DFT results

DFT (r2SCAN) run on GdPd₂Ge₂ in I4/mmm finished: energy required to release solid Gd = 2.44 eV atom⁻¹